[DFT-r2SCAN] rhombohedral HfSiC2 (11-20) (R3m, rhombohedral), t_film = 6.6 Å: theoretical smallest valence-to-conduction band gap at the same k-point = 1.110 eV
[HSE06@PBE] monoclinic GeSiO4 (C2, monoclinic): theoretical smallest valence-to-conduction band gap at the same k-point = 6.329 eV
[DFT-r2SCAN] orthorhombic SnGeS2 (Pmc21, orthorhombic), two-dimensional crystal, thickness of 4 layers: theoretical smallest valence-to-conduction band gap at the same k-point = 0.844 eV
[PBE0@PBE] monoclinic strontium zinc tungstate (010) (P21/c, monoclinic), t_film = 8.4 Å: theoretical smallest valence-to-conduction band gap at the same k-point = 4.895 eV